Within HSE06@PBE, a sheet of SnBiInTe4 (remark: doubtful) is found to have a CBM depth below vacuum of 4.46 eV.